Computed values

Q: What does r²SCAN give for KMoO3(OH) in P43?
A: The volume is 15 Å³/atom.